MgTa3Ru4 (I4/mmm)
functional: PBEsol+SOC
resistivity ρ$_{a}$ at T = 300 K: 39 micro-ohm cm
ρ$_{c}$(300 K): 71 micro-ohm cm

PdAuBi2 (P-3m1)
functional: PBEsol+SOC
resistivity ρ$_{a}$ at T = 300 K: 17 micro-ohm cm
ρ$_{c}$(300 K): 29 micro-ohm cm

B1 Pd2 (Pnnm, no. 58)
functional: r²SCAN
resistivity ρ$_{a}$ at T = 300 K: 10 micro-ohm cm
ρ (I ∥ b) at 300 K: 7.8 micro-ohm cm
ρ$_{c}$(300 K): 23 micro-ohm cm

C2 Mn1 Y1 (Cmcm, no. 63)
functional: GGA-PBEsol
resistivity ρ$_{a}$ at T = 300 K: 20 micro-ohm cm
ρ (I ∥ b) at 300 K: 83 micro-ohm cm
ρ$_{c}$(300 K): 32 micro-ohm cm